Simulation summary

formula; space group; theory; result
KNiIrCl₆; P312, trigonal; r²SCAN+U+rVV10; magnetization M 0.22 μB per atom
Sc₂CrIrO₈; Cmmm, orthorhombic; r2SCAN meta-GGA; "Cr-projected spin moment magnitude from a calculation with spin-orbit coupling 1.21 μ_B; Ir-projected spin moment magnitude from a calculation with spin-orbit coupling 0.58 μ_B"